DFT results

Within r2SCAN meta-GGA, the (134̄1) face of V₃Mo₃Si₂ (R32) is found to have a surface energy of 3.13 J/m2.

The (01-12) surface of CaAl2As2O7 (R32) was studied in r2SCAN meta-GGA, where its surface energy equals 0.96 J/m2.

The (011) surface of SrPbGeO4 (P212121) was studied in r2SCAN meta-GGA, where its surface energy equals 0.62 J/m2.

Within r2SCAN meta-GGA, the (100) face of perovskite YVO₃ (Pnma) is found to have a surface energy of 1.50 J/m2.

Within r2SCAN meta-GGA, the (104) face of CoCu₃Al₄ (P4/mmm) is found to have a surface energy of 1.32 J/m2.

The (041) face of MgSn₂Bi₂ (Cmc2₁) was studied in r2SCAN meta-GGA, where its surface energy equals 0.28 J/m2.

Within r2SCAN meta-GGA, the (001) face of MoSi2-type TaNi₂ (treated as non-magnetic) is found to have a surface energy of 2.71 J/m2.

The (010) surface of CaMnGe2O6 (C2/c) was studied in r2SCAN+U, where its surface energy equals 0.87 J/m2.

Within r2SCAN meta-GGA, the (001) face of ordered Ga₀.₅Al₀.₅Sb (P4̄m2) is found to have a surface energy of 0.72 J/m2.

The (110) face of KSrN₄ (C2/m) was studied in r2SCAN+rVV10, where its surface energy equals 0.63 J/m2.

The (201) surface of Sr2Ag5Cd5 (Cmmm) was studied in r2SCAN meta-GGA, where its surface energy equals 0.78 J/m2.

The (120) face of Ga₅P₃Te₃ (Pmm2) was studied in r2SCAN meta-GGA, where its surface energy equals 0.57 J/m2.